1. Co2NiSn2S2 in C2/m, No. 12, ε_[001] = +1%, uniaxial: DFT-PBE density of states within about 0.2 eV of the Fermi level 0.864 states/eV per atom, energy relative to the unstrained cell 0.617 meV/atom, uniaxial stress, positive in tension 1.169 GPa
2. CoPdSi2 in P21, No. 4: r2SCAN+rVV10 density of states within about 0.2 eV of the Fermi level 0.415 states/eV per atom
3. PtIr2Al6 in Pmmm, +0.5% biaxial strain in the (001) plane: DFT-PBEsol density of states within about 0.2 eV of the Fermi level 0.403 states/eV per atom, energy relative to the unstrained cell 1.018 meV/atom, mean in-plane stress, positive in tension 1.789 GPa
4. hexagonal FeTe, ε_[0001] = -1%, uniaxial: DFT (LDA) density of states within about 0.2 eV of the Fermi level 0.978 states/eV per atom, mean Fermi velocity 2.824 10⁵ m/s, spin polarisation near the Fermi level -36.76 %, largest spin moment on one atom 2.018 μB [experiment: unstrained FeTe (P4/nmm): ordered moment 2 μB (for Fe, approximate value, slight excess Fe, neutron diffraction)]
5. FePtPdNi in Cmmm, No. 65: AM05 density of states within about 0.2 eV of the Fermi level 1.049 states/eV per atom, spin polarisation near the Fermi level -53.23 %, largest spin moment on one atom 3.085 μB
6. TiTaCr2C2 in P4mm, No. 99: DFT (LDA) density of states within about 0.2 eV of the Fermi level 0.423 states/eV per atom
7. ThRu2Sn2 in I4/mmm, No. 139, at the lattice parameters of ThRu2Ge2: DFT-PBEsol density of states within about 0.2 eV of the Fermi level 0.463 states/eV per atom
8. B4N3As in Pmm2, No. 25, at the lattice parameters of B4N3P: DFT (r2SCAN) density of states within about 0.2 eV of the Fermi level 0.030 states/eV per atom
9. Co2PtNiSi4 in Pm, +1% biaxial strain in the (010) plane: vdW-DF-C09 density of states within about 0.2 eV of the Fermi level 0.335 states/eV per atom, energy relative to the unstrained cell 1.274 meV/atom, mean in-plane stress, positive in tension 1.433 GPa
10. ZrNiGeSi in Pmn21, No. 31: DFT-PBEsol density of states within about 0.2 eV of the Fermi level 0.294 states/eV per atom
11. WHfSe4, sheet: rSCAN density of states within about 0.2 eV of the Fermi level 0.417 states/eV per atom
12. In4BSb5 in R3m, No. 160: vdW-DF density of states within about 0.2 eV of the Fermi level 0.107 states/eV per atom
13. B2 TiCu in Pm-3m, started as CsCl type: revPBE density of states within about 0.2 eV of the Fermi level 1.932 states/eV per atom, mean Fermi velocity 1.916 10⁵ m/s
14. Ag2In in R-3m, No. 166: DFT-PBE density of states within about 0.2 eV of the Fermi level 0.310 states/eV per atom, mean Fermi velocity 11.53 10⁵ m/s
15. MgFe2B2 in I4/mmm, No. 139: r2SCAN+rVV10 (remark: not the ground state) density of states within about 0.2 eV of the Fermi level 0.424 states/eV per atom, spin polarisation near the Fermi level -11.72 %, largest spin moment on one atom 1.710 μB
16. Mg3SnSe2Te2 in Pmmm, No. 47, ε_[001] = +0.75%, uniaxial: DFT-PBEsol density of states within about 0.2 eV of the Fermi level 0.069 states/eV per atom, energy relative to the unstrained cell 0.339 meV/atom, uniaxial stress, positive in tension 0.590 GPa